{"formula": "AgMg2InO4", "sg": "I-42m", "xc": "WC", "remark": "doubtful: it includes the strain energy of another functional's geometry", "enthalpy of formation [eV per atom]": -1.75}
{"formula": "Au3Cu", "sg": "Cmmm", "xc": "r²SCAN+D3(BJ)-ATM+SOC", "enthalpy of formation [eV per atom]": 0.01, "observed": "Au3Cu (phase not stated): formation enthalpy = -16.1 kJ/mol (298 K)"}
{"formula": "orthorhombic Ti2WTaSi4", "sg": "Pmm2, No. 25", "xc": "DFT-r2SCAN", "enthalpy of formation [eV per atom]": -0.30}
{"formula": "hexagonal Ga3CuAgLa", "sg": "P-6m2, No. 187", "xc": "DFT-PBEsol", "enthalpy of formation [eV per atom]": -0.41}
{"formula": "orthorhombic Al3Co6Cr2V", "sg": "Immm, No. 71", "xc": "r²SCAN+rVV10", "enthalpy of formation [eV per atom]": -0.31}
{"formula": "Ti2RhAl5", "sg": "Cmmm", "xc": "DFT-PBEsol", "enthalpy of formation [eV per atom]": -0.58}
{"formula": "rhombohedral ZnCuMgSr", "sg": "R3m, No. 160", "xc": "MACE-MPA-0 (machine-learned potential)", "enthalpy of formation [eV per atom]": -0.13}
{"formula": "rhombohedral SnZrHfS6", "sg": "R3, No. 146", "xc": "r²SCAN+D3(BJ)", "enthalpy of formation [eV per atom]": -1.40}
{"formula": "orthorhombic ZnCu2SiS2Te2", "sg": "Fmm2, No. 42", "xc": "DFT (LDA)", "enthalpy of formation [eV per atom]": -0.35}
{"formula": "orthorhombic Mo3Ta2Nb", "sg": "Cmm2, No. 35", "xc": "DFT-PBEsol", "enthalpy of formation [eV per atom]": -0.05}
{"formula": "trigonal MgSnTe2", "sg": "P3m1, No. 156", "xc": "rVV10", "enthalpy of formation [eV per atom]": -0.45}
{"formula": "LiZrPdGa", "sg": "F-43m", "xc": "WC", "enthalpy of formation [eV per atom]": -0.67}
{"formula": "Al5AsSb4", "sg": "R3m", "xc": "DFT-PBEsol", "enthalpy of formation [eV per atom]": -0.15}
{"formula": "tetragonal CdLi2I4", "sg": "P-42m, No. 111", "xc": "PET-OMat-S (machine-learned potential)", "enthalpy of formation [eV per atom]": -1.08}
{"formula": "cubic GaCuCa2", "sg": "Fm-3m, No. 225", "xc": "vdW-DF3-opt1", "enthalpy of formation [eV per atom]": -0.28}
{"formula": "tetragonal Pb2BeMgAs4", "sg": "I-4, No. 82", "xc": "SOGGA11", "enthalpy of formation [eV per atom]": -0.09}